Within r2SCAN+rVV10, the reaction Si-O + HF → Si-F + H-O of one molecule with one Si-O bond in densified amorphous SiO2 network (attack on Si bonded to 4 O, cleaving one typical 1.62 Å bond to O that bridges 2 Si at 139°) (remark: the glass is a bond-switching model) is found to have a calculated zone-centre energy gap of the cell prior to the molecule's arrival of 6.20 eV and a calculated cell bandgap at the Γ point with the molecule adjacent, prior to reaction of 6.18 eV.